* cubic cobalt disilicide [#225], fluorite phase, (001)[100] shear deformation with the remaining strain components free to relax: r2SCAN meta-GGA (remark: past the first instability in r2SCAN) d(Si–Si) (most elongated Si–Si bond, shear strain γ = 28%) 3.294 Å, d(Si–Si) (most elongated Si–Si bond, shear strain γ = 29.1%) 3.308 Å, d(Si–Si) (most elongated Si–Si bond, shear strain γ = 30.3%) 3.325 Å, d(Si–Si) (most elongated Si–Si bond, shear strain γ = 31.5%) 3.344 Å
* elemental silicon [#227], ordered alloy formed by replacing 1 out of every 16 Si atoms with Sb, Si15Sb (F-43m), uncharged cell, pure shear stress on (111) along [11-2], other stresses zero: r2SCAN meta-GGA d(Si–Si) (most elongated Si–Si bond, shear strain γ = 38.5%) 2.465 Å, d(Si–Si) (most elongated Si–Si bond, shear strain γ = 42%) 2.478 Å, d(Si–Si) (most elongated Si–Si bond, shear strain γ = 44.2%) 2.482 Å, d(Si–Si) (most elongated Si–Si bond, shear strain γ = 45.5%) 2.483 Å, d(Si–Si) (most elongated Si–Si bond, shear strain γ = 47.2%) 2.484 Å, d(Si–Si) (most elongated Si–Si bond, shear strain γ = 49%) 2.485 Å